Computed values

PBE predicts that La2HfN2Te2 in P-6m2 has an average volume per atom of 23.3 Å³ per atom.